First-principles data

α-cristobalite SiO2(101) surface with 4.9 single silanol groups per nm², band of the O-C stretch of CH3 bonded to O (the 3rd highest in wavenumber of 3 such; one mode per cell) at the reacting site before the step O-Hf(OMe)3* + H2S → O-Hf(OMe)2(SH)* + MeOH (earlier: Hf(OMe)4 monomer binds at O-H and loses OMe as MeOH), 1.6 nm² cell; rev-vdW-DF2 (remark: such values missed their lab check in r2SCAN+rVV10); harmonic wavenumber 1035 cm-1